Calculated properties

Calculations on orthorhombic Hf2O (hafnium oxide) in Pnnm, no. 58 with DFT-HSE06 yield an electronic DOS in a window of about ±0.2 eV centered on the Fermi energy of 0.188 states/eV per atom.
With DSH, we obtain for rhombohedral Sc2SbAsO6 in R3m, no. 160 ((10-10) plane strained biaxially by -1.6%) a theoretical smallest direct gap of 6.257 eV.
With LAK, we obtain for trigonal GeSi10C in P3m1, no. 156 ((0001) plane strained biaxially by -2%) an average volume per atom of 18.4 A^3/atom.
With MS-PBEl, we obtain for rhombohedral BeCdZn2Se4 (beryllium cadmium zinc selenide) in R3m, no. 160 (lattice parameters set to BeCdZn2S4 values) a theoretical VBM–CBM gap of 1.74 eV.